Computed values

## WCr₂ in P6₃/mmc, No. 194
HSE06 results
remark: doubtful: it includes the strain energy of another functional's geometry
E_form: 0.86 eV per atom

## BaAgGaGe₂ in I4̄m2, No. 119
TM results
remark: doubtful: it includes the strain energy of another functional's geometry
E_form: -0.40 eV per atom

## CuNi₅Sb₂ in I4/mmm, No. 139
RPA@r2SCAN results
E_form: -0.11 eV per atom

## Ti3S5Te in P31m
HSE06+D3(BJ) results
remark: doubtful: it includes the strain energy of another functional's geometry
E_form: -1.41 eV per atom